Computed values

formula & symmetry & case & method & result \\
\hline
TiPdSi2 & Pmc21 & - & GGA-PBE & density of states within about 0.2 eV of the Fermi energy 0.441 states/eV per atom \\
WNbS2Se2 & P3m1 & +3% biaxial strain in the (0001) plane, other dimensions held & PBE+D3(BJ) & density of states within about 0.2 eV of the Fermi energy 0.496 states/eV per atom; energy relative to the unstrained structure 23.78 meV/atom; avg. in-plane stress (+ = tension) 6.448 GPa \\
GePd$_2$Ru$_2$Si & No. 187 & - & GGA-PBE & density of states within about 0.2 eV of the Fermi energy 0.714 states/eV per atom \\
zirconium rhodium aluminum antimonide (Zr$_2$Rh$_4$AlSb) & No. 166 & - & rVV10 & density of states within about 0.2 eV of the Fermi energy 0.457 states/eV per atom \\